Simulation summary

optB88-vdW//rev-vdW-DF2 predicts that the elementary step SiF3N(CH3)2* + * → N(CH3)2* + SiF3* on Si-terminated Mo5Si3(110) (remark: not checked against measurements) has a reaction energy at infinite separation of the adsorbed species of -1.02 eV.
r2SCAN+rVV10 predicts that the etch step H(g) → H (on the site's neighbour N), with none of the surface's bonds parted (the first reaction of H• near the Si-N back bond (to *NH) of (*N)2(*NH)SiF) on amorphous Si3N4 with 4.3 F and 4.3 NH per nm² (near the site: one N that starts bonded to H at 1.01, Si at 1.69 and Si at 1.71 Å, 1.16 nm² cell) (remark: not checked against measurements; one patch of a glass that a learned potential made; one site of one small amorphous model; the surface is metastable, as it has a lower form) has a reactant adsorption energy (negative if bound) of -0.11 eV.